Calculated properties

Task: estimate the r2SCAN result for an O atom (bonded to 3 In at 2.06 to 2.14 Å) in amorphous InGaZnO4 quenched at 3 K/ps (quenched structure 5, no defects) (remark: such values missed their lab check; a learned potential made the glass).
Answer: C_Q (e²qQ/h) of ¹⁷O 4.65 MHz and η (EFG) 0.59